Simulation summary

## TiWS₂Se₂ (R3m), in the WSnS₂Se₂ lattice
r²SCAN+rVV10 results
average nearest-neighbor distance ⟨dNN⟩: 2.497 Å
average distance from the Ti site to its 6 nearest neighbors: 2.517 Å

## VRuIrPt (Pmmm), on the lattice of VFeIrPt
DFT (PBEsol) results
average nearest-neighbor distance ⟨dNN⟩: 2.633 Å
average distance from the Ru site to its 12 nearest neighbors: 2.654 Å

## V₂TiCN₂ (P3̄m1), in the TiNb₂CN₂ lattice
r2SCAN meta-GGA results
average nearest-neighbor distance ⟨dNN⟩: 2.140 Å
average distance from the V site to its 6 nearest neighbors: 2.206 Å

## AlHfZr₆ (P6̄m2), in the Ti₆HfAl lattice
r2SCAN meta-GGA results
average nearest-neighbor distance ⟨dNN⟩: 2.870 Å
average distance from the Zr site to its 12 nearest neighbors: 2.930 Å

## Ag₄LiH₅ (I4/m), in the LiAg₄F₅ lattice
r2SCAN meta-GGA results
average nearest-neighbor distance ⟨dNN⟩: 1.901 Å
mean first-shell distance ⟨R⟩ for the H site: 2.066 Å

## Y₃N₂ (R3̄m), in the Sc₃N₂ lattice
r2SCAN meta-GGA results
average nearest-neighbor distance ⟨dNN⟩: 2.251 Å
mean first-shell distance ⟨R⟩ for the Y site: 2.275 Å

## Al₂NP (P4̄m2), -2.4% uniaxial deformation along [100], cell otherwise fixed
DFT (PBEsol) results
average nearest-neighbor distance ⟨dNN⟩: 2.037 Å
shortest Al nearest-neighbour distance: 1.951 Å
longest Al–X distance (X = first-shell neighbor): 1.970 Å

## hexagonal WC (P-6m2), +6.75% shear strain between [0001] and [11-20]
r2SCAN meta-GGA results
average nearest-neighbor distance ⟨dNN⟩: 2.140 Å
shortest W nearest-neighbour distance: 2.140 Å
longest W–X distance (X = first-shell neighbor): 2.266 Å

## CaYIr2Ga (Imm2), +1.5% shear strain between [001] and [100]
r2SCAN meta-GGA results
average nearest-neighbor distance ⟨dNN⟩: 2.713 Å
shortest Ir nearest-neighbour distance: 2.549 Å
longest Ir–X distance (X = first-shell neighbor): 3.109 Å

## HfNi2Si2 (I4/mmm), on the lattice of TiNi2Si2
r2SCAN meta-GGA results
average nearest-neighbor distance ⟨dNN⟩: 2.342 Å
average distance from the Hf site to its 16 nearest neighbors: 2.918 Å

## tetragonal lead titanium oxide (P4mm), +4.5% shear deformation between [110] and [001]
HSE06 hybrid DFT results
average nearest-neighbor distance ⟨dNN⟩: 1.954 Å
shortest Ti nearest-neighbour distance: 1.717 Å
longest Ti–X distance (X = first-shell neighbor): 1.998 Å

## Pd₂Ta (Immm), +3.6% biaxial (001) strain at constant perpendicular cell length
r2SCAN meta-GGA results
average nearest-neighbor distance ⟨dNN⟩: 2.804 Å
shortest Ta nearest-neighbour distance: 2.825 Å
longest Ta–X distance (X = first-shell neighbor): 2.977 Å

## GaZnTi₂ (I4/mmm), in the Ti₂ZnSn lattice
r2SCAN meta-GGA results
average nearest-neighbor distance ⟨dNN⟩: 2.867 Å
average distance from the Ga site to its 12 nearest neighbors: 2.887 Å

## GeH (R-3m), on the lattice of SiH
r²SCAN+D3(BJ) results
average nearest-neighbor distance ⟨dNN⟩: 1.526 Å
mean first-shell distance ⟨R⟩ for the Ge site: 1.526 Å

## Sc₄CB (P2/m), in the Sc₄CN lattice
r2SCAN meta-GGA results
average nearest-neighbor distance ⟨dNN⟩: 2.231 Å
average distance from the B site to its 6 nearest neighbors: 2.318 Å

## NiPdP (P6̄2m), in the PdNiAs lattice
r2SCAN meta-GGA results
average nearest-neighbor distance ⟨dNN⟩: 2.344 Å
average distance from the P site to its 9 nearest neighbors: 2.521 Å

## Zn₅STe₄ (R3m), +3.38% shear deformation between [112̄0] and [0001]
HSE06 hybrid DFT results
average nearest-neighbor distance ⟨dNN⟩: 2.557 Å
shortest Zn nearest-neighbour distance: 2.349 Å
longest Zn–X distance (X = first-shell neighbor): 2.657 Å

## CdCa₄Ba (P4/mmm), +3% biaxial (001) strain at constant perpendicular cell length
r2SCAN meta-GGA results
average nearest-neighbor distance ⟨dNN⟩: 3.718 Å
shortest Cd nearest-neighbour distance: 3.408 Å
longest Cd–X distance (X = first-shell neighbor): 3.408 Å

## cadmoselite (cadmium(II) selenide), +1.12% shear deformation between [11̄00] and [0001]
r2SCAN meta-GGA results
average nearest-neighbor distance ⟨dNN⟩: 2.655 Å
shortest Se nearest-neighbour distance: 2.654 Å
longest Se–X distance (X = first-shell neighbor): 2.661 Å

## Sr3AlO (Pm-3m), on the lattice of Sr3InO
r2SCAN meta-GGA results
average nearest-neighbor distance ⟨dNN⟩: 2.816 Å
average distance from the Al site to its 12 nearest neighbors: 3.678 Å

## Cd₃MgS₂Se₂ (R3m), +2% biaxial (0001) strain at constant perpendicular cell length
HSE06 hybrid DFT results
average nearest-neighbor distance ⟨dNN⟩: 2.771 Å
shortest S nearest-neighbour distance: 2.696 Å
longest S–X distance (X = first-shell neighbor): 2.798 Å

## AgBaSi (P6₃/mmc), in the BaCuSi lattice
r2SCAN meta-GGA results
average nearest-neighbor distance ⟨dNN⟩: 2.765 Å
average distance from the Ag site to its 3 nearest neighbors: 2.411 Å

## LiCsI₂ (P4/nmm), +3% uniaxial deformation along [001], cell otherwise fixed
r2SCAN meta-GGA results
average nearest-neighbor distance ⟨dNN⟩: 3.119 Å
shortest Li nearest-neighbour distance: 2.753 Å
longest Li–X distance (X = first-shell neighbor): 2.969 Å

## Ag₅BrI₄ (I4/mmm), in the Na₅BrI₄ lattice
r2SCAN meta-GGA results
average nearest-neighbor distance ⟨dNN⟩: 2.936 Å
average distance from the Ag site to its 6 nearest neighbors: 3.190 Å

## ZrRu3B (Pm-3m), on the lattice of TaRu3B
r2SCAN meta-GGA results
average nearest-neighbor distance ⟨dNN⟩: 2.189 Å
average distance from the Zr site to its 12 nearest neighbors: 2.858 Å

## Be4Te3Se (Amm2), +3% biaxial strain in the (010) plane, other dimensions held
HSE06 hybrid DFT results
average nearest-neighbor distance ⟨dNN⟩: 2.389 Å
shortest Be nearest-neighbour distance: 2.319 Å
longest Be–X distance (X = first-shell neighbor): 2.547 Å

## Al₄GaP₄As (R3m), in the GaAl₄P₄Sb lattice
r2SCAN meta-GGA results
average nearest-neighbor distance ⟨dNN⟩: 2.420 Å
average distance from the As site to its 4 nearest neighbors: 2.469 Å

## Al₂AsPSe₈ (P1), in the Sc₂AsPSe₈ lattice
rVV10 results
average nearest-neighbor distance ⟨dNN⟩: 2.357 Å
average distance from the Al site to its 6 nearest neighbors: 2.726 Å

## Bi2Ge2O7 (C2/m), on the lattice of Bi2Si2O7
HSE06 hybrid DFT results
average nearest-neighbor distance ⟨dNN⟩: 1.824 Å
average distance from the Ge site to its 4 nearest neighbors: 1.729 Å

## Sn₇Sb (I4̄2m), in the Sn₇Ge lattice
DFT (PBEsol) results
average nearest-neighbor distance ⟨dNN⟩: 2.964 Å
average distance from the Sb site to its 6 nearest neighbors: 3.038 Å

## Al₄GaP₅ (I4̄), +1% biaxial (110) strain at constant perpendicular cell length
r2SCAN meta-GGA results
average nearest-neighbor distance ⟨dNN⟩: 2.383 Å
shortest P nearest-neighbour distance: 2.383 Å
longest P–X distance (X = first-shell neighbor): 2.390 Å

## KHBr2 (C2/c), on the lattice of KHI2
r2SCAN meta-GGA results
average nearest-neighbor distance ⟨dNN⟩: 2.069 Å
mean first-shell distance ⟨R⟩ for the Br site: 1.709 Å